First-principles data

Ba2LaNpS6 (P2_1/c)
functional: r2SCAN+rVV10
zz component of the Ba electric-field-gradient tensor in its principal axis system: -5.05 ×10²¹ V/m²
asymmetry parameter of the electric field gradient at Ba: 0.24
magnitude of CQ(Ba): 28.8 MHz
max. NQR freq. (Ba): 14.5 MHz
zz component of the La electric-field-gradient tensor in its principal axis system: 2.10 ×10²¹ V/m²
asymmetry parameter of the electric field gradient at La: 0.89

NbMo2B4 (Immm)
functional: DFT-r2SCAN
zz component of the Nb electric-field-gradient tensor in its principal axis system: 2.88 ×10²¹ V/m²
asymmetry parameter of the electric field gradient at Nb: 0.10
magnitude of CQ(Nb): 22.3 MHz
max. NQR freq. (Nb): 3.71 MHz
zz component of the Mo electric-field-gradient tensor in its principal axis system: 3.46 ×10²¹ V/m²
asymmetry parameter of the electric field gradient at Mo: 0.03

Ag2In8Sn (P-1)
functional: DFT-r2SCAN
zz component of the Ag electric-field-gradient tensor in its principal axis system: 2.66 ×10²¹ V/m²
asymmetry parameter of the electric field gradient at Ag: 0.76
zz component of the Sn electric-field-gradient tensor in its principal axis system: -8.48 ×10²¹ V/m²
asymmetry parameter of the electric field gradient at Sn: 0.33

KNa2TlCl4 (P2/m)
functional: r2SCAN+rVV10
zz component of the K electric-field-gradient tensor in its principal axis system: -1.44 ×10²¹ V/m²
asymmetry parameter of the electric field gradient at K: 0.10
magnitude of CQ(K): 2.09 MHz
max. NQR freq. (K): 1.05 MHz
zz component of the Tl electric-field-gradient tensor in its principal axis system: -4.91 ×10²¹ V/m²
asymmetry parameter of the electric field gradient at Tl: 0.30

Sr2Au3Zn5 (Ibam)
functional: DFT-r2SCAN
zz component of the Sr electric-field-gradient tensor in its principal axis system: 2.22 ×10²¹ V/m²
asymmetry parameter of the electric field gradient at Sr: 0.46
magnitude of CQ(Sr): 16.4 MHz
max. NQR freq. (Sr): 2.68 MHz

FeVCl6 (C2/c)
functional: r2SCAN+U+rVV10
zz component of the Fe electric-field-gradient tensor in its principal axis system: 0.69 ×10²¹ V/m²
asymmetry parameter of the electric field gradient at Fe: 0.45
zz component of the V electric-field-gradient tensor in its principal axis system: 7.27 ×10²¹ V/m²
asymmetry parameter of the electric field gradient at V: 0.51
magnitude of CQ(V): 9.14 MHz
max. NQR freq. (V): 1.90 MHz

KNa(OH)2 (I4/mcm)
functional: DFT-r2SCAN
zz component of the H electric-field-gradient tensor in its principal axis system: 4.65 ×10²¹ V/m²
asymmetry parameter of the electric field gradient at H: 0.01
magnitude of CQ(H): 0.321 MHz
max. NQR freq. (H): 0.241 MHz

K3Np2HfS6 (C2/m)
functional: r2SCAN+rVV10
zz component of the Hf electric-field-gradient tensor in its principal axis system: -2.82 ×10²¹ V/m²
asymmetry parameter of the electric field gradient at Hf: 0.18
magnitude of CQ(Hf): 230 MHz
max. NQR freq. (Hf): 49.1 MHz

CsRbPb2Bi2 (Imm2)
functional: r2SCAN+rVV10
zz component of the Cs electric-field-gradient tensor in its principal axis system: -0.57 ×10²¹ V/m²
asymmetry parameter of the electric field gradient at Cs: 0.85
magnitude of CQ(Cs): 0.047 MHz
max. NQR freq. (Cs): 0.009 MHz
zz component of the Rb electric-field-gradient tensor in its principal axis system: 0.182 ×10²¹ V/m²
asymmetry parameter of the electric field gradient at Rb: 0.34

CaLaPd4Al2 (P-6m2)
functional: DFT-r2SCAN
zz component of the Ca electric-field-gradient tensor in its principal axis system: -2.37 ×10²¹ V/m²
asymmetry parameter of the electric field gradient at Ca: 0.00
magnitude of CQ(Ca): 2.34 MHz
max. NQR freq. (Ca): 0.501 MHz
zz component of the La electric-field-gradient tensor in its principal axis system: -12.7 ×10²¹ V/m²
asymmetry parameter of the electric field gradient at La: 0.00

Ba2Zn7Ga (P-4m2)
functional: DFT-r2SCAN
zz component of the Ba electric-field-gradient tensor in its principal axis system: 1.66 ×10²¹ V/m²
asymmetry parameter of the electric field gradient at Ba: 0.05
magnitude of CQ(Ba): 9.46 MHz
max. NQR freq. (Ba): 4.73 MHz
zz component of the Ga electric-field-gradient tensor in its principal axis system: -3.52 ×10²¹ V/m²
asymmetry parameter of the electric field gradient at Ga: 0.00

La2CoInGa (P4/mmm)
functional: DFT-r2SCAN
zz component of the Ga electric-field-gradient tensor in its principal axis system: -20.7 ×10²¹ V/m²
asymmetry parameter of the electric field gradient at Ga: 0.00
magnitude of CQ(Ga): 85.7 MHz
max. NQR freq. (Ga): 42.8 MHz